Computed values

Calculations on the reaction GeCl2(g) + H* → GeHCl2* (insertion in a surface bond) at a surface Si atom on hydrogen-terminated Si(001)-2×1 surface (A$_{cell}$ = 2.36 nm²) with r2SCAN+rVV10 yield a TS bond length of the new Ge-Si bond of 2.45 Å, a TS bond length of the new Ge-H bond of 1.71 Å, a TS bond length of the scissile Si-H bond of 1.87 Å and a lower limit on ν$_i$ of the TS imaginary mode of 249 cm⁻¹.
Calculations on the reaction Ge2H5* → GeH2* + GeH3* (decomposition of an adsorbed fragment; the group's GeH3 moves to a surface Si atom that is two bonds from its site, and its Ge atom bonds to a surface Si atom that is bonded to its site) at the two atoms of one dimer (Si-Ge2H5 and Si-H) on otherwise clean Si$_{0.5}$Ge$_{0.5}$(001)(2×1) of an unrelaxed epilayer lattice-locked to silicon, −2.0% biaxial strain (in-plane supercell area 2.36 nm²) with r2SCAN+rVV10 (remark: one random arrangement of the alloy; the saddle covers only part of the step) yield a distance between Ge and Si at the transition state, the shorter of two bonds the reaction forms of 2.58 Å, a distance between Ge and Si at the transition state, the longer of two bonds the reaction forms of 2.64 Å, a R(Ge-Ge) in the transition-state geometry, bond broken of 3.75 Å and a minimum possible magnitude of the imaginary frequency at the saddle point of 134 cm⁻¹.